Computed values

r²SCAN run on amorphous InGaZnO4 of low density (5.53 g/cm³), O atom (bonded to 1 Ga and 2 Zn; to 1 Ga and 3 Zn without the defect; 2.86 Å from the defect) at interstitial H (charge -1; as a hydroxyl; nearest metals Zn at 2.3 Å, Zn at 2.4 Å, Ga at 3.0 Å, In at 3.0 Å and Zn at 3.0 Å) (remark: such values missed their lab check; a learned potential made the glass; metals trap two of the electrons, and in HSE06 such forms are almost never as stable as charge +1; includes a lasting rearrangement of the glass) finished: C_Q(¹⁷O) = 4.80 MHz, η (EFG) = 0.69